Calculations on C9H10ClNO2 [P-1] with r²SCAN+rVV10 yield a single-crystal elastic constant C45 of 0.5 GPa, a single-crystal elastic constant C46 of 0.3 GPa and a single-crystal elastic constant C56 of 2.7 GPa. Calculations on C$_{18}$H$_{32}$Cl$_2$N$_{12}$O$_4$Zn [P-1] with r²SCAN+rVV10 yield a single-crystal elastic constant C45 of 0.2 GPa, a single-crystal elastic constant C46 of -0.5 GPa and a single-crystal elastic constant C56 of 1.6 GPa. With r²SCAN, we obtain for CaCuP$_2$O$_7$ [P2$_1$/c] a single-crystal elastic constant C11 of 137 GPa, a single-crystal elastic constant C12 of 56.1 GPa, a single-crystal elastic constant C13 of 44.2 GPa, a single-crystal elastic constant C22 of 162 GPa, a single-crystal elastic constant C23 of 41.4 GPa and a single-crystal elastic constant C33 of 120 GPa. With r²SCAN, we obtain for Ba2SiN2 [Cmce] a single-crystal elastic constant C11 of 80.7 GPa, a single-crystal elastic constant C12 of 38.8 GPa, a single-crystal elastic constant C13 of 13.9 GPa, a single-crystal elastic constant C22 of 117 GPa, a single-crystal elastic constant C23 of 52.4 GPa and a single-crystal elastic constant C33 of 96.2 GPa. Calculations on SrLaGaO4 [I4mm] with r²SCAN yield a single-crystal elastic constant C11 of 251 GPa, a single-crystal elastic constant C12 of 84.7 GPa, a single-crystal elastic constant C13 of 121 GPa, a single-crystal elastic constant C33 of 248 GPa, a single-crystal elastic constant C44 of 85.8 GPa and a single-crystal elastic constant C66 of 87.7 GPa. With r²SCAN, we obtain for LaAuGa4 [P21/m] a single-crystal elastic constant C11 of 134 GPa, a single-crystal elastic constant C12 of 69.5 GPa, a single-crystal elastic constant C13 of 47.8 GPa, a single-crystal elastic constant C22 of 115 GPa, a single-crystal elastic constant C23 of 38.2 GPa and a single-crystal elastic constant C33 of 133 GPa. Calculations on RhPt$_3$Si$_4$ (rhodium platinum silicide) [Pm] with r²SCAN yield a single-crystal elastic constant C11 of 335 GPa, a single-crystal elastic constant C12 of 151 GPa, a single-crystal elastic constant C13 of 120 GPa, a single-crystal elastic constant C22 of 272 GPa, a single-crystal elastic constant C23 of 165 GPa and a single-crystal elastic constant C33 of 329 GPa. Calculations on VCoIr2 [P4/mmm] with r²SCAN yield a single-crystal elastic constant C11 of 440 GPa, a single-crystal elastic constant C12 of 190 GPa, a single-crystal elastic constant C13 of 201 GPa, a single-crystal elastic constant C33 of 438 GPa, a single-crystal elastic constant C44 of 210 GPa and a single-crystal elastic constant C66 of 252 GPa.